wurtzite aluminum nitride, Y_Al–V_Al complex, charge 0, spin 3/2, about Cs symmetry, nucleus: N with 2 Al at 1.82 Å and 1 Y at 2.16 Å, 3.29 Å from the atom with the most spin by DD-PBE0 on HSE06 geometries => isotropic ¹⁴N hyperfine coupling a 7.79 MHz, axial ¹⁴N hyperfine coupling b (A∥ = a + 2b) 11.6 MHz, quadrupole coupling eQVzz/h of ¹⁴N 6.22 MHz, net spin on the atom (in its Voronoi cell) 0.784 electrons